r²SCAN gives a Ga atom (bonded to 4 O; 3.98 Å from the defect) at an O vacancy holding one H (charge -1; as H on metal; the missing O was bonded to 3 Ga; nearest metals Ga at 1.7 Å, Ga at 1.8 Å, Ga at 2.2 Å, Zn at 2.9 Å and Ga at 3.1 Å) in amorphous Ga-Zn-O with Ga:Zn = 2:1 (remark: not checked against measurements; a learned potential made the glass; metals trap two of the electrons; without the cell's charged background, about 0.2 eV higher per unit of positive charge; with the core hole its sign may differ) an initial-state Ga 1s binding-energy shift (relative to its element's mean in the defect-free film) of -0.22 eV and an initial-state Ga 1s binding-energy shift (relative to the same atom without the defect) of -0.10 eV.

DD-PBE0 on r2SCAN geometries predicts that a single interstitial Rh atom in a-SiBCN:H with 8% H (mean over cells' lowest sites) (remark: not checked against measurements; the glass is a bond-switching model; the guest binds to a flaw of the glass in some cells; charge or spin leaves the guest in some cells) has a transition level above valence band (+1/-1) of 2.36 eV.

r²SCAN gives a complex of sodium replacing zinc and the zinc vacancy in sphalerite (ZnS) (charge -1, atom: Na with 5 S at 2.61 to 2.89 Å and 2 Zn at 2.97 Å, part of the defect) a Bader charge of Na (ground state) of 0.85 e.

HISS predicts that interstitial H near the interface of HfO2/SiO2 on Si(001) (model 2) (0.6 Å into the Si from interface 4, the lower (001) face of Si against SiO2, bonded to 1 O at charge +1, bonded to 1 Hf + 1 Si at charge -1) (remark: one site in one model; its depth differs with its charge; the same calculation in HSE06 missed its lab check) has an effective correlation energy U (charge 0) of -1.70 eV.